orthorhombic CrFeH (space group Pmma), +1.5% (100) biaxial strain by r2SCAN => calculated bandgap 0.00 eV
trigonal CdTiSO₆ (space group P3̄1c) by mBJ => electron effective mass 1.68 m_e
rhombohedral Sc₂NiVO₆ (space group R3) by vdW-DF-cx+U => mean density of states in a window of roughly ±0.2 eV centred on EF 0.405 states/eV per atom, spin polarization near the Fermi level 100 %, largest atomic spin magnetic moment 1.780 μB
Cd3Hg2S3Te2 (space group I-4m2) by HSE06 => volume per atom 29.3 Å³ per atom